Calculated properties

* Pb$_{3}$Zn$_{3}$WO$_{6}$(PO$_{4}$)$_{2}$ in P321, trigonal: r²SCAN highest lattice vibrational frequency 1114 cm⁻¹, maximum ω$_{LO}$(Γ) 1105 cm⁻¹, mean phonon frequency 374 cm⁻¹, Debye temperature from the first moment of the phonon density of states 717 K, widest gap in the phonon density of states 132 cm⁻¹, zero-point energy 69.5 meV/atom
* Cu$_{6}$WSiS$_{8}$ in P6$_{3}$mc, hexagonal: r²SCAN highest lattice vibrational frequency 512 cm⁻¹, mean phonon frequency 225 cm⁻¹, Debye temperature from the first moment of the phonon density of states 432 K, widest gap in the phonon density of states 51 cm⁻¹, zero-point energy 41.9 meV/atom, specific heat c$_{v}$ at 298 K 0.417 J/(g K)
* Bi$_{2}$Te in P$\bar{3}$m1, trigonal: r2SCAN+rVV10 (remark: may be too low, without LO-TO splitting) highest lattice vibrational frequency 137 cm⁻¹
* Co$_{2}$P$_{3}$O$_{10}$ in C2/c, monoclinic: r2SCAN+U (remark: has imaginary modes; may be too low, without LO-TO splitting) highest lattice vibrational frequency 1173 cm⁻¹
* TiS in P$\bar{6}$m2, hexagonal: r²SCAN (remark: may be too low, without LO-TO splitting) highest lattice vibrational frequency 394 cm⁻¹
* Ag$_{2}$SiS$_{3}$ in Cmc2$_{1}$, orthorhombic: r²SCAN highest lattice vibrational frequency 604 cm⁻¹, maximum ω$_{LO}$(Γ) 602 cm⁻¹, mean phonon frequency 211 cm⁻¹, Debye temperature from the first moment of the phonon density of states 405 K, widest gap in the phonon density of states 43 cm⁻¹, zero-point energy 39.2 meV/atom
* Li3VO4 in Pmn21: r²SCAN highest lattice vibrational frequency 940 cm⁻¹, maximum ω$_{LO}$(Γ) 940 cm⁻¹, mean phonon frequency 428 cm⁻¹, Debye temperature from the first moment of the phonon density of states 821 K, widest gap in the phonon density of states 223 cm⁻¹, zero-point energy 79.6 meV/atom
* Mn(SO$_{4}$)$_{2}$ in C2/m, monoclinic: r2SCAN+U+rVV10 highest lattice vibrational frequency 1381 cm⁻¹, maximum ω$_{LO}$(Γ) 1380 cm⁻¹